First-principles data

Crystal; Symmetry; Functional; Permittivity at 633 nm (ε1); Permittivity at 633 nm (ε2)
SrZn2Al6; P4/mmm; r²SCAN; -20; 43
Hf2Pd9Sb; P4/mmm; r²SCAN; 15; 32
Y6Pd2In; Immm, orthorhombic; r²SCAN; -3.7; 17
ZrP2; Pnma, orthorhombic; r²SCAN; 15; 16